First-principles data

Crystal; Symmetry; Case; Functional; Remark; Result
stannite Ag2CdGeSe4; -; Ag vacancy defect; HSE06; -; "(0/-) charge transition level above the VBM 0.05 eV; (0/-) charge transition level below the CBM 0.82 eV"
C15 LaMg2; Fd-3m; (110) surface, ending in half a plane of Mg over LaMg; r2SCAN; -; half the trace of the surface stress tensor (tensile positive) 0.4 N/m
CdSnF6; R-3; -; r2SCAN with HSE06 band edges; only lower bounds; "p-type pinning energy E_pin(p) − E_VBM 0.72 eV; depth of the n-type pinning level below E_C -0.23 eV"
ordered Cd0.75Zn0.25O; Pmn2_1; Li on the Cd site, site 4b at 0.25 0.33 0.5; r2SCAN with HSE06 band edges; -; "no. of unpaired e⁻ (charge +1) 0.00; no. of unpaired e⁻ (charge 0) 1; no. of unpaired e⁻ (charge -1) 0.00"
ullmannite-type IrSbSe; -; (110)-oriented surface, outermost layer Se, subsurface Ir2SbSe, from the bulk band edges; r2SCAN; -; valence band maximum below the vacuum level 5.4 eV
cubic BAs; F-43m; complex of C on the As site and H at an interstitial site; HSE06; -; "magnetic moment (q = 0) 0 Bohr magnetons; magnetic moment (q = -1) 1 Bohr magnetons"
V0.75Ti0.25O2; C2/m; configurationally random alloy; r2SCAN+U; -; "mean nearest-neighbour V–O distance 1.90 angstrom; mean nearest-neighbour Ti–O distance 1.92 angstrom"
anti-CdCl2-type Cs2O; R-3m; Li at an interstitial site, in the growth that favours it most; r2SCAN+rVV10 with HSE06 band edges; -; defect formation enthalpy with the Fermi energy at midgap 0.14 eV
α-FeP4; -; (131)-oriented surface, outermost layer 7 P, subsurface 5 P; r2SCAN; -; electron work function 5.2 eV
RbSn2Br5; I4/mcm; Br vacancy defect, site 16l at 0.16 0.66 0.36; r2SCAN+rVV10 with HSE06 band edges; -; "ZPL position for hole capture by a center of charge 0 2.40 eV; relaxation energy for hole capture in charge state 0 2.08 eV; ⟨ħω⟩ (h⁺ capture, initial q = 0) 7 meV; HR factor S, lower limit (h⁺ capture, charge state 0) 308.3; ΔE_b (classical, nonradiative hole capture, q = 0) 0.01 eV"
CoP2; P21/c; (100) surface, ending in P over Co, from the bulk band edges; r2SCAN; -; valence band maximum below the vacuum level 5.6 eV
Zn4P6N12S; I-43m; S on the Zn site; r2SCAN with HSE06 band edges; -; "(0/-) charge transition level above the VBM 2.34 eV; (0/-) charge transition level below the CBM 3.49 eV; (-/2-) charge transition level above the VBM 2.92 eV; (-/2-) charge transition level below the CBM 2.91 eV"